Computed values

* amorphous InGaZnO4, O atom (bonded to 2 Ga and 1 Zn; 3.91 Å from the defect) at interstitial H (charge -1; as H on metal; nearest metals In at 1.9 Å, In at 2.0 Å, Zn at 3.3 Å, Zn at 3.3 Å and Ga at 3.3 Å): HSE06 on r2SCAN geometries (remark: such values missed their lab check; a learned potential made the glass; usually not the lowest form at this charge) NQCC C_Q for ¹⁷O 5.86 MHz
* a-SiO2 with a surface fluorine concentration of 4.1 at./nm², etch step (*O)SiF3 + COF2(g) → *OCOF + SiF4(g) (COF2 breaking the last Si-O back bond; once the site has reacted with 1 HF), Si site, reactant r(Si-F) = 1.56, 1.57, 1.57 Å and r(Si-O) = 1.61 Å, rupture of the 1.61 Å bond, A_cell = 1.45 nm²: HSE06-D3(BJ)//r2SCAN+rVV10 with a ωB97M-V cluster correction (remark: r2SCAN+rVV10 missed its lab check on barriers; one patch of a glass that a learned potential made; one site of one small amorphous model; the surface is metastable, as it has a lower form) E_act (adsorbed reactants → TS) 1.42 eV, ΔE‡ measured from the separated reactants 1.21 eV, ΔE‡_rev (adsorbed products → TS) 1.89 eV, overall activation barrier including desorption (largest uphill energy difference from any state to a later one) 1.42 eV
* Si (Fd-3m), interstitial S at the 90° Shockley partial, Burgers vector 1/6⟨112⟩, line along ⟨110⟩, glide plane (111), core structure: glide set, with the double-period reconstruction, one defect per 15.4 Å of line: dielectric-dependent r2SCAN hybrid on r2SCAN geometries (remark: the same calculation in r2SCAN missed its lab check) binding energy to the dislocation in charge state 0 (positive = attractive) 1.94 eV
* the Σ3 (111)[1-10] symmetric tilt grain boundary in bcc Mo: DFT-PBEsol (remark: not checked against measurements) work of separation (W_sep) 4.73 J/m²
* amorphous In-Zn-O with In:Zn = 1:5, Zn atom (bonded to 4 O; 4.00 Å from the defect) at an O vacancy holding two H (charge +2; as one H on metal and a hydroxyl; the missing O was bonded to 1 In and 3 Zn; nearest metals Zn at 1.9 Å, Zn at 2.2 Å, In at 2.3 Å, Zn at 2.8 Å and Zn at 3.1 Å): HSE06 on r2SCAN geometries (remark: such values missed their lab check; a learned potential made the glass) ⁶⁷Zn C_Q 12.8 MHz
* bare r-GeO2(110) (rutile phase): PBEsol ΔSCF on r2SCAN+rVV10 geometries (remark: its lab check passed, but had no case like this) O 1s core-level binding energy of an interior atom about 6 Å below the surface (relative to vacuum, calibrated against one experimental peak) 537.93 eV
* amorphous In-Zn-O with In:Zn = 2:1, metal with a share of the trapped electrons at an O vacancy holding one H (charge -1; with two electrons trapped on metals): DFT-r2SCAN (remark: such values missed their lab check, which had only other elements; a learned potential made the glass; most sites may ionize in a larger cell; some sites aren't minima in HSE06; most sites include a lasting rearrangement of the glass; most sites are probably less stable than at charge +1) mean absolute ¹¹⁵In NQCC (C_Q) for 4 sites occupied by In 257 MHz, smallest absolute ¹¹⁵In quadrupole coupling constant C_Q among 4 sites where the atom is In 173 MHz, magnitude of the ¹¹⁵In NQCC C_Q, highest of 4 In-occupied sites 353 MHz, 1σ scatter of absolute ¹¹⁵In C_Q values over 4 sites occupied by In 93 MHz
* ZnEt2 adsorbed on amorphous Al2O3 with 7.2 OH per nm², coverage 0.45 per nm², reacted: split into ZnC2H5 (on O) and C2H5 (on Al), 1 Zn-C bond opened: ωB97M-V//r2SCAN+rVV10 (remark: not checked against measurements; one small patch, and a learned potential made the glass; the surface is metastable, as it has a lower form; other products may be lower) reactive chemisorption energy, gas-phase reference (negative = exothermic) -1.50 eV
* non-crystalline In–Ga–Zn oxide with [In]:[Ga]:[Zn] = 2:1:1, O atom (bonded to 3 In and 1 Zn; 3.62 Å from the defect) at an O vacancy (charge +2; the missing O was bonded to 1 In, 1 Ga and 1 Zn; nearest metals Ga at 2.1 Å, Zn at 2.1 Å, In at 2.3 Å, In at 3.7 Å and In at 3.8 Å): HSE06 on r2SCAN geometries (remark: such values missed their lab check; a learned potential made the glass) NQCC C_Q for ¹⁷O 3.23 MHz
* Ge(100)-(2×1) surface made up of H–Ge–Ge–OH dimers with all OH groups on one side of the row, band of the antisymmetric Mo-O stretch of O bonded to Mo (mixed with the bend of OH bonded to Ge; one mode per cell) at the reacting site after the step O-H* + MoO2Cl2 → O-MoO2Cl* + HCl, lateral cell size 1.3 nm²: rev-vdW-DF2 (remark: the product may have lower forms) harmonic frequency 923 cm^-1
* gaseous Se(CF3)⁺, triplet, cation of: (trifluoromethyl)selenium: ωB97X-D3(BJ) Se–C distance 2.071 Å
* zinc-blende GeSi (F-43m), La on Ge's site, ordered model, charge -1, La relaxed off the site, like an interstitial beside a vacancy, no free-carrier scattering, 1e20 defects/cm³: HSE06 (partly with r2SCAN force constants) + T-matrix and Boltzmann transport (remark: the same calculation in r2SCAN missed its lab check on dopants that give free carriers; from a small supercell, whose images affect the defect strongly; the real, disordered material conducts heat much less well; rough, as an atom is too loosely held to be harmonic) lattice thermal conductivity κL at room temperature in the mass-only approximation for defect scattering 69.7 W m⁻¹ K⁻¹, lattice thermal conductivity κL at room temperature including only the force-constant perturbation of the defect 23.5 W m⁻¹ K⁻¹
* HfO2 (Pca21), vacancy of O next to a vacancy of O, in its lowest form at each charge: DFT-HSE06 (remark: not checked against measurements) change in defect formation energy at -1.5% volumetric strain under hydrostatic deformation, charge state 0 -94 meV, change in defect formation energy at +1.5% volumetric strain under hydrostatic deformation, charge state 0 78 meV, strain-induced shift in formation energy under -2% in-plane biaxial strain on (001), charge state q = 0 -108 meV, strain-induced shift in formation energy under +2% in-plane biaxial strain on (001), charge state q = 0 6 meV, formation energy relative to the unstrained crystal at -1% strain under [100] uniaxial stress, defect charge 0 -13 meV, formation energy relative to the unstrained crystal at +1% strain under [100] uniaxial stress, defect charge 0 4 meV
* orthorhombic In4IrSr (Pmma), r²SCAN geometry, b < c < a setting: DFT-PBEsol average Fermi velocity 6.69 ×10⁵ m/s
* 3C-silicon carbide, boron-for-carbon substitution, 3C polytype, charge 0, spin 1/2, about C1 symmetry, nucleus: Si with 3 C at 1.89 to 1.90 Å and 1 B at 1.92 Å, 1.92 Å from the atom with the most spin: r2SCAN on HSE06 geometries spin density integrated over the atom's Voronoi cell 0.001 electrons
* wurtzite AlN with B on 8.33% of the cation sites, (0001) film at +2% biaxial strain, one quasi-random Al44B4N48 cell, single domain: DFT-PBEsol (remark: not checked against measurements) stiffness tensor element c11 356 GPa, stiffness tensor element c12 112 GPa, stiffness tensor element c13 110 GPa, stiffness tensor element c33 310 GPa, stiffness tensor element c44 123 GPa